Simulation summary

With r2SCAN+rVV10, we obtain for an unsupported (001) nanosheet comprising 6 cationic layers of orthorhombic Pca21-HfO$_2$ (polar direction [001], H$_2$O taken up on top and bottom (4 each per 26 Å² cell), faces identified by the polarization of the freshly cut slab) (remark: not checked against measurements; the film left that phase as it relaxed, and what it became depends on the search) an excess stress per face along the cell's 5.01 Å edge (positive if tensile) of -7.17 N/m, an excess stress per face perpendicular to the cell's 5.01 Å edge (positive if tensile) of -7.62 N/m and a magnitude of the shear excess stress per face along the cell's 5.01 Å edge of 0.11 N/m.